ZrNb2MoS8 (P3m1), Bi substituting for Nb (site 1 of 2), 1 in 6 by HSEsol → largest on-site spin moment 0.631 μ_B
Ga3NPAs(010) surface (Imm2), 5.5 Å slab by mBEEF → conduction band minimum below the vacuum level 4.77 eV
La3Zn2(101) surface (I4/mmm), 3.7 Å slab by LDA (remark: doubtful: it includes the strain energy of another functional's geometry) → surface energy σ 1.05 J m⁻²
SrPdTe (Fdd2) by HSE06 → calculated energy band gap 0.64 eV
IrTe5(010) surface (C2/m), 8.1 Å slab by r2SCAN → calculated energy band gap 0.00 eV
Ta2N (P-31m), (11-20) surface, 10.5 Å film by r2SCAN+SOC → work function 3.92 eV
FrMnF3 (Pm-3m) by HSE06 → calculated widest band gap in the vicinity of the Fermi level 5.843 eV, calculated energy gap between occupied and unoccupied states 5.843 eV, largest on-site spin moment 4.523 μ_B
Y8FeGa2(110) surface (C2/m), 14.3 Å slab by PBEsol → work function 3.24 eV
YNbSi(100) surface (I4/mmm), 7.9 Å slab by r2SCAN → surface energy σ 1.87 J m⁻²
SrCoSi (P4/nmm), neutral strontium vacancy, calculated in a cell of 24 atoms by PBEsol → electronic density of states near the Fermi level (within about 0.4 eV) 0.642 states/eV per atom
BaNiO2 (Cmcm), rhodium substituting for nickel, substituted fraction x = 1/8 by r2SCAN+rVV10 → total magnetic moment per cell 1 μ_B, largest on-site spin moment 0.410 μ_B
Sr2NiF6 (P-3m1) by DD-PBE0 → calculated energy band gap 9.76 eV
FePtPdNi(100) surface (I-4m2), 5.7 Å slab by HSE06 → work function 4.61 eV
W2O3I4 (P-1), Se substituting for I (site 3 of 3), 1 in 16 by HSE06 (remark: doubtful: a hybrid seldom loses a moment, so this one has probably kept a false state from its start) → calculated widest band gap in the vicinity of the Fermi level 0.316 eV, calculated energy gap between occupied and unoccupied states 0.000 eV, total magnetic moment per cell 0.000 μ_B, largest on-site spin moment 0.323 μ_B
Nb2VW (P4/mmm), Zr substituting for V, 1 in 8 by r2SCAN (remark: not the ground state; doubtful) → electronic density of states near the Fermi level (within about 0.4 eV) 1.192 states/eV per atom
La2Pd3TiGe4 (P-4m2), neutral palladium-on-germanium antisite (site 1 of 3), calculated in a cell of 30 atoms by HSE06 → electronic density of states near the Fermi level (within about 0.4 eV) 0.387 states/eV per atom